Computed values

formula	symmetry	method	remark	result
TaZn3	P4/mmm	HSEsol+SOC	doubtful	average Fermi velocity 7.538 10⁵ m/s
aluminum tetraoxycarbide	Cmc2_1	r²SCAN	-	ε(0) 5.9